## Ta at the Σ5 symmetric tilt grain boundary with [001] tilt axis and (210) GB plane in bcc Mo, most stable site, one solute atom per 0.89 nm²
r2SCAN meta-GGA results
d_min(Ta-Mo) at the Ta solute: 2.75 Å
atoms-in-molecules (AIM) charge of the Ta solute atom: 0.68 e
atomic volume of the Ta solute (Voronoi): 18.4 Å³